Calculated properties

With HSE, we obtain for a strontium-on-yttrium substitution (SrY) in YAl3N4 (space group Cm, #8) (an ordered alloy) a Sr–N nearest-neighbour bond length for charge +3 of 2.22 Å, a Δr(Sr) from the lattice site, q = +3 of 0.30 Å, a Sr–N nearest-neighbour bond length for charge +1 of 2.24 Å, a Δr(Sr) from the lattice site, q = +1 of 0.20 Å, a Sr–N nearest-neighbour bond length for charge 0 of 2.25 Å and a Δr(Sr) from the lattice site, q = 0 of 0.18 Å.